Calculated properties

Calculations on Br3K2Tl in Immm, orthorhombic with DFT (PBEsol) yield a lowest optical-branch frequency at the BZ center (negative for an imaginary mode) of 37.29 cm^-1, a one-third of the trace of the high-frequency dielectric tensor of 3.367 and a mean long-wavelength refractive index of 1.835.